Within LC-ωPBE-D3(BJ)/SMD//B3LYP-D4, oxidation by aqueous peracetic acid (PAA) of the Si-H bond in silicon modeled as a Si(SiH3)2(OH)-H cluster (3 further explicit waters, etchant at 1 mol/L, multistep oxidation) (remark: this method missed its lab check) is found to have a G_rel of the reactant complex (RC) at 25 °C, with the infinitely separated reactants set to zero of 15.3 kJ mol⁻¹, a free energy of the Si–O bond-forming transition state TS1 relative to the isolated reactants at 25 °C of 86.1 kJ mol⁻¹, a Gibbs free energy of the first intermediate (adduct) relative to the separated reactants at 25 °C of 70.2 kJ mol⁻¹, a G(TS2, 2 H transfers) − G(separated reactants) at 25 °C of 68.6 kJ mol⁻¹, a Gibbs free energy of the second intermediate (adduct) relative to the separated reactants at 25 °C of 35.4 kJ mol⁻¹ and a Gibbs energy of the third transition state relative to the separated reactants (H-O forms, Si-H breaks, O-O breaks and 3 H transfers, 25 °C) of 113.4 kJ/mol.
Within r²SCAN+rVV10//rev-vdW-DF2, the reaction NH3* → NH2* + H* on Ru(0001) (remark: the same calculation in rev-vdW-DF2 missed its lab check) is found to have a reaction barrier measured from the adsorbed reactant of 1.24 eV and a TS energy vs. gas-phase reactant of -0.06 eV.
Within r²SCAN+rVV10, N,N'-diisopropylformamidine adsorbed on α-cristobalite SiO2(101) with 4.9 single silanols per nm² (coverage 0.61 per nm², intact) is found to have a Q_Bader(adsorbate), net of 0.12 e and a shift in the local vacuum level above the surface upon adsorption of -0.34 eV.
Within RPBE ΔSCF on r²SCAN+rVV10 geometries, a C atom (in CO; bonded to O, and to 3 W of the surface) of reacted W(CO)6 (split into C5O5W (on W) and CO (on W)) on clean W(110) (coverage 0.88 per nm²) (remark: its lab check passed, but had no case like this; other products may be lower) is found to have a C 1s core-electron binding energy (CEBE) from EF on a scale anchored to one measured line of 284.77 eV.
Within harmonic transition-state theory on r²SCAN+rVV10//rev-vdW-DF2, Si2H6(ads) → 2 SiH3(ads) on Mo(110) with 8.0 preadsorbed O atoms per nm² (1.12 nm² cell) (remark: the same calculation in rev-vdW-DF2 missed its lab check on clean surfaces' barriers; the layer rearranges into a higher form than its reference, and a lower one may exist; an adsorbate has partly split; an adsorbed state may be short-lived; it may split as it lands) is found to have a lg(k_fwd/s⁻¹) at 200 °C of 5.9, a lg(k_fwd/s⁻¹) at 300 °C of 7.2 and a lg(k_fwd/s⁻¹) at 400 °C of 8.1.
Within ωB97M-V//ωB97X-D3(BJ), gaseous Mo(MeCp)(CO)2⁻ (singlet, anion of: dicarbonyl(methylcyclopentadienyl)molybdenum) is found to have a relative electronic energy of the triplet (singlet = 0) of 0.21 eV.
The reaction Hf(CH3)3* + F* + Al(CH3)3(g) → Hf(CH3)4* + AlF(CH3)2(g) at a top Hf atom (originally bonded to 6 F) on a-HfF4 (1.39 nm² cell) was studied in r²SCAN+rVV10 (remark: not checked against measurements; one site of one small amorphous model), where its reaction energy of the ligand's uptake equals 1.06 eV.
monoclinic HfO2 (#14) (axes a < b < c) was studied in HSE06 (partly with r²SCAN force constants) + Boltzmann transport (3- and 4-phonon and isotope scattering) (remark: not checked against measurements; the host's anharmonic force constants fit less well than usual), where its κL along a at room temperature equals 13.4 W m-1 K-1, its lattice thermal conductivity along the b axis at room temperature equals 14.3 W m-1 K-1 and its κph (⊥ ab, T = 300 K) equals 11.4 W m-1 K-1. In experiments on it, the thermal conductivity is 1.14 W/(m K) (monoclinic).
Within DFT-r2SCAN, a Ga atom (bonded to 4 O; to 5 O without the defect; 2.30 Å from the defect) at an O vacancy (charge +2; the missing O was bonded to 1 In, 1 Ga and 1 Zn; nearest metals Ga at 2.3 Å, In at 2.5 Å, Zn at 2.7 Å, Ga at 2.7 Å and Ga at 3.2 Å) in a-InGaZnO4 (remark: not checked against measurements; a learned potential made the glass; without the cell's charged background, about 0.2 eV higher per unit of positive charge; with the core hole its sign may differ) is found to have an initial-state contribution to the Ga 1s binding energy shift from the average over Ga atoms in the defect-free film of 0.94 eV and a change in the atom's initial-state Ga 1s binding energy on introducing the defect of 0.51 eV.
The 14 O atoms (those within 4 Å of the defect) at an O vacancy holding one H (charge +1; as H on metal; the missing O was bonded to 3 Ga; nearest metals Ga at 1.8 Å, Ga at 2.0 Å, Ga at 2.1 Å, Ga at 2.8 Å and Ga at 3.4 Å) in amorphous In-Ga-Zn oxide (In:Ga:Zn = 1:4:1) was studied in DFT-r2SCAN (remark: not checked against measurements; a learned potential made the glass; without the cell's charged background, about 0.2 eV higher per unit of positive charge), where its average initial-state O 1s core-level binding energy shift relative to the same atoms in the defect-free structure equals 0.18 eV.
a free pair of neutral magnesium and iodine atoms (lowest electronic state found, the interaction energy over the bare nuclei's repulsion) was studied in scalar-relativistic r²SCAN (remark: not checked against measurements), where its screening function at r = 0.2 Å equals 0.243, its screening function at r = 0.25 Å equals 0.188, its screening function at r = 0.3 Å equals 0.150, its screening function at r = 0.35 Å equals 0.122, its screening function at r = 0.4 Å equals 0.0987 and its screening function at r = 0.45 Å equals 0.0804.
the 8-formula-unit SrTiO3 perovskite supercell with 3 Ba substituted for Sr (one quasi-random cell, stress-free, space group Cm, pseudocubic axes a ≤ b ≤ c) was studied in DFT (LDA) (remark: not checked against measurements; the cell is polar, so this may be a frozen ferroelectric's response; omits the quantum motion that keeps real SrTiO3 non-polar; includes local shifts around the defects), where its ionic polarization calculated from formal charges equals 11.1 μC/cm².
the O_Te–V_Te complex with the vacancy across the layer in free-standing monolayer 2H-MoTe2 was studied in DFT-HSE06 (remark: such sites, shapes and spins missed their lab check), where its net spin polarization N_↑ − N_↓ in the +2 charge state equals 0.0 Bohr magnetons, its d(O–Mo) to the nearest neighbour at q = +2 equals 1.96 Å, its atomic charge of O by Bader partitioning, total charge +2 equals -1.21 e, its net spin polarization N_↑ − N_↓ in the +1 charge state equals 1 Bohr magnetons, its d(O–Mo) to the nearest neighbour at q = +1 equals 1.94 Å and its atomic charge of O by Bader partitioning, total charge +1 equals -1.20 e.
the gas-phase dissociative electron attachment e⁻ + Hdmamp → dmamp⁻ + H (parent molecule: 1-dimethylamino-2-methyl-2-propanol, dmamp: 1-dimethylamino-2-methyl-2-propoxyl radical) was studied in PBE0-D3(BJ)//ωB97X-D3(BJ) (remark: not checked against measurements), where its 0 K thermochemical threshold energy equals 2.48 eV.
Tricarbonyl(trimethylenemethane)ruthenium adsorbed on a full inhibitor layer of butanethiol (bound by BuSH + OH* → C4H9S* + H2O; 5.6 per nm²), less one molecule per cell, on Cu2O(100) model of the Cu native oxide, with 5.6 bridging OH sites per nm² (1.43 nm² cell) was studied in rev-vdW-DF2//r²SCAN+rVV10 (remark: not checked against measurements), where its molecular adsorption energy (negative if bound) equals -0.48 eV.
the gas-phase abstraction reaction of ZrF4 with SiH3 to give ZrF3 and SiH3F was studied in ωB97M-V//ωB97X-D3(BJ), where its Eckart tunnelling factor κ at 100 °C for the highest TS equals 1, its Eckart tunnelling factor κ at 200 °C for the highest TS equals 1, its Eckart tunnelling factor κ at 300 °C for the highest TS equals 1 and its Eckart tunnelling factor κ at 400 °C for the highest TS equals 1.